r²SCAN+rVV10 gives a wurtzite GaN(0001) film sandwiched between Ta-terminated TaC(111) electrodes under short-circuit conditions (8 cation planes thick, rock-salt TaC strained to fit the film, single domain, at the interface that the polarization points away from) (remark: not checked against measurements; an interface reacted) a height of the first electrode layer above the film's outermost cations of 2.72 angstrom, an out-of-plane buckling of the electrode's atomic layer adjacent to the film of 0.00 angstrom, a Bader charge summed over the near half of the electrode, per interface area of 4.68 e/nm², an average Bader charge of the film's outermost N atoms of -1.64 e and a Δz_max of the film's N beyond its outermost cations of 0.62 angstrom.
HSE06 on r²SCAN geometries predicts that the nearest metal to an H on metal at an O vacancy holding two H (charge 0) in a-InZnO (In:Zn = 1:3) (remark: such values missed their lab check; a learned potential made the glass; some sites include a lasting rearrangement of the glass) has an arithmetic mean of the unsigned ⁶⁷Zn quadrupole couplings C_Q (eQV_zz/h) at 7 such zinc sites of 20.3 MHz, a ⁶⁷Zn NMR quadrupolar coupling magnitude abs(C_Q), lowest of 7 Zn sites of 14.6 MHz, a largest absolute ⁶⁷Zn NQCC (C_Q) of 7 sites with Zn in that position of 30.8 MHz and a 1σ dispersion in the magnitude of C_Q (e²qQ/h) for ⁶⁷Zn over 7 zinc sites of 5.2 MHz.
DD-PBE0 predicts that the O-site Cl dopant in amorphous InGaZnO (In/Ga/Zn = 1/3/2) (on the oxygen site formerly bound to gallium at 1.84 and 2.01 Å and to zinc at 1.98 and 2.16 Å, Fermi energy at the conduction band edge, with respect to ½Cl2 and ½O2) (remark: a learned potential made the glass; not checked against measurements; one site in one model; the ion has left its site, so it's more like an interstitial near a neutral vacancy) has an E_f (q = -1) of 3.21 eV.
LAK on r²SCAN geometries predicts that an O atom (bonded to 2 Ga and 1 Zn; 2.92 Å from the defect) at an O vacancy (charge 0; the missing O was bonded to 2 In and 1 Ga; nearest metals In at 2.4 Å, In at 2.5 Å, Ga at 3.1 Å, Ga at 3.4 Å and In at 3.5 Å) in a-InGaZnO4 (low density, 5.24 g/cc) (remark: such values missed their lab check; a learned potential made the glass) has a C_Q(¹⁷O) of 4.06 MHz.
r²SCAN predicts that an In atom (bonded to 5 O; 3.52 Å from the defect) at an O vacancy holding two H (charge +2; as one H on metal and a hydroxyl; the missing O was bonded to 3 In; nearest metals In at 1.8 Å, In at 2.2 Å, In at 2.3 Å, In at 3.7 Å and In at 3.7 Å) in a-InGaO (In:Ga = 3:1) (remark: such values missed their lab check, which had only other elements; a learned potential made the glass) has a C_Q(¹¹⁵In) of -276 MHz and an EFG tensor asymmetry of 0.21.
r²SCAN + Boltzmann transport with a constant relaxation time gives Pd3In in Pm-3m (r2SCAN structure) (remark: this method missed its lab check on Hall coefficients for a constant mean free path; the mean Hall coefficient's sign depends on the scattering that is assumed) a weak-field ordinary Hall coefficient at 295 K of -1.03 ×10⁻¹⁰ m³/C.
PBE0-D3(BJ) predicts that the gas-phase reaction SiH2Me2 + NH3 → SiH2Me(NH2) + CH4 has a transition-state imaginary wavenumber (magnitude) of 1085 1/cm, a d(N-H) of the breaking bond in the transition state of 1.153 angstrom, a d(Si-C) of the breaking bond in the transition state of 2.384 angstrom, a forming C-H bond length in the transition state of 1.577 angstrom and a forming Si-N bond length in the transition state of 1.882 angstrom.
HSE gives Ge on Ti's site in tetragonal PbTiO3 in P4mm (with the pure elements as reservoirs) (remark: a hybrid suits this metal reservoir poorly; not checked against measurements) a formation energy for EF in the middle of the band gap of 5.07 eV, a stable charge state q at midgap EF of 0.00 e and a formation energy at the VBM for charge state 0 of 5.07 eV.
r²SCAN gives an N vacancy near the interface of Si3N4 on Si(001) (0.1 Å into the Si from interface 1, total charge +1, reaction: among the atoms of the N vacancy + H2, a step that breaks H-H and forms Si-H and Si-H) (remark: one path at one site in one model; not checked against measurements) an EFS − EIS of -1.86 eV.
PBE0-D3(BJ)//ωB97X-D3(BJ) predicts that electron-impact cracking of CH2SiH3 gas to SiH2CH2⁺ + H + 2e⁻ (parent molecule: silylmethyl radical) (remark: not checked against measurements) has a thermodynamic threshold (T = 0 K) of 11.01 eV.
rev-vdW-DF2 predicts that S in place of one Co atom 0.7 Å below the Si-terminated CoSi2(111) surface (S relaxes off the site) (remark: this method missed its lab check on pure metals; the thin clean slab is slightly more stable with its upper planes slid) has a substitutional defect formation energy E_f (μ_S from gas-phase H2S minus H2, μ_Co from the ferromagnetic elemental solid) of 0.44 eV and an E_seg (vs. equivalent site 3.8 Å deep, negative when this site is preferred) of -1.42 eV.
RPBE//rev-vdW-DF2 gives the reaction Ti(N(CH3)2)2(Cp)* → Ti(N(CH3)2)(Cp)* + N(CH3)2* on Si-terminated TiSi(210) (axes b < c < a) an Ea from the adsorbed reactant of 0.15 eV.